Simulation summary

PET-OMat-S (machine-learned potential) gives MgCuPd₂ in #123 an elastic constant C44 of 80.33 GPa, a Poisson's ratio (Hill average) of 0.355, a longitudinal speed of sound in a polycrystal of 4.459 km/s, a transverse speed of sound in a polycrystal of 2.114 km/s and an elastic Debye temperature of 289.6 K.
r2SCAN+SOC predicts that ScPt2Ag in P4/mmm has a calculated band gap of 0.0 eV.
r2SCAN meta-GGA gives WRuCoPt in #47 (remark: without LO-TO splitting) a top optical phonon of 226 cm⁻¹.
r2SCAN meta-GGA predicts that LaAu₂AgAl₂ in #164 (on the lattice of SrAu2AgAl2) has a resistivity at 300 K of 22 μΩ cm.
HISS predicts that SrNiSi2 in R-3m has a density of states within about 0.2 eV of the Fermi level of 0.236 states/eV per atom and a mean Fermi velocity of 7.721 10⁵ m/s.
PBEsol+DMFT gives Hf₂TiSb in #123 a largest lasting moment of a d shell in the paramagnet of 0.641 μB, a largest instantaneous moment of a d shell of 1.731 μB and a mass enhancement of the quasiparticles of 1.396.
DFT (PBEsol) predicts that ZrSiC₂ in #186 has a calculated smallest direct gap of 0.832 eV.
rSCAN gives CeFeGe3 in I4mm (-1% uniaxial strain along [001]) an energy relative to the unstrained cell of 1.038 meV/atom and a uniaxial stress, positive in tension of -1.450 GPa.
DFT (PBEsol) gives GaAlNP in R3m an elastic Debye temperature of 506.6 K.
r2SCAN meta-GGA gives CsK3Cl4 in Cmmm (+4.5% biaxial strain in the (010) plane) an energy relative to the unstrained cell of 16.00 meV/atom and a mean in-plane stress, positive in tension of 1.449 GPa.
LDA (VWN) predicts that In3GaAs2P2 in Pmm2 has a calculated band gap of 0.0 eV.
DFT (PBEsol) predicts that Ba₂Ca₄Sr₃Mg₃ in #12 has a bulk modulus of 16 GPa.
r2SCAN meta-GGA predicts that LiScNiPb in #216 has a bulk modulus of 90 GPa.
DFT (PBEsol) predicts that AuAg₄In in #156 has a lowest optical phonon at the zone centre (negative if imaginary) of 35.79 cm⁻¹, a resistivity from phonons at 300 K (in the basal plane) of 5.268 μΩ cm, a resistivity from phonons at 300 K (along c) of 5.450 μΩ cm, an electron-phonon coupling constant λ of 0.249 and an electrons' mean free path at 300 K of 21.10 nm.
DFT (PBEsol) gives MnNiGa in #194 a lowest optical phonon at the zone centre (negative if imaginary) of 65.76 cm⁻¹.
PET-MAD-S 1.6+D3(BJ) (machine-learned potential) predicts that In₃GaAl₂P₆ in #156 has a volume of 23 Å³ per atom.
HSE06 hybrid DFT gives Cu₃AsTe₂Se₂ in #5 (+1% uniaxial strain along [001]) a volume of 24 Å³ per atom.
DFT-LDA predicts that ZrPbO₄ in #109 has an energy of formation of -2.5 eV per atom.
optB88-vdW gives ZnCd₂C₃N₆ in #12 (+2% biaxial strain in the (010) plane) an energy relative to the unstrained cell of 6.424 meV/atom and a mean in-plane stress, positive in tension of 3.991 GPa.
N12 gives AuAgIn2 in Pm a volume of 21 Å³ per atom.
HSE06 hybrid DFT predicts that TiW₆ in #166 (remark: without LO-TO splitting) has a top optical phonon of 302 cm⁻¹.
N12 predicts that Li₃YAs₂ in #12 has a volume of 17 Å³ per atom.
r2SCAN+D3(BJ)-ATM gives Sc₄Se₃O₄ in #38 a hole mass (harmonic mean over directions) of 0.093 m_e.
r2SCAN meta-GGA gives AgGa₃As₂Se₂ in #115 a volume of 24 Å³ per atom.
HSE06 hybrid DFT gives Cs₃RbTe₂ in #115 (-1.5% biaxial strain in the (001) plane) a lowest optical phonon at the zone centre (negative if imaginary) of 37.58 cm⁻¹.
DFT (PBEsol) predicts that Lu₃Se₂SF₃ in #155 has a static permittivity of 19.
MACE-MPA-0 (machine-learned potential) predicts that Ti₂PdAg in #123 has a lowest optical phonon at the zone centre (negative if imaginary) of 86.08 cm⁻¹.
PET-OMat-S (machine-learned potential) gives Cd₃In₂GaP₃Se₃ in #8 (+1.6% biaxial strain in the (010) plane, other dimensions held) a lowest optical phonon at the zone centre (negative if imaginary) of 47.02 cm⁻¹.
LAK gives ScAgZnSn in #47 a volume of 20 Å³ per atom.
HSE06 hybrid DFT gives Ti3Mo2Cu in P4/mmm a density of states within about 0.2 eV of the Fermi level of 0.749 states/eV per atom, an elastic constant C11 of 230.6 GPa, an elastic constant C12 of 122.0 GPa, an elastic constant C13 of 105.2 GPa, an elastic constant C33 of 226.7 GPa and an elastic constant C44 of -59.89 GPa.
HSE06 hybrid DFT predicts that Ba₂HFBr₂ in #115 has a calculated smallest direct gap of 4.925 eV and a hole mass (harmonic mean over directions) of 1.716 m_e.
DFT (PBEsol) gives SrZrF₆ in #67 a volume of 14 Å³ per atom.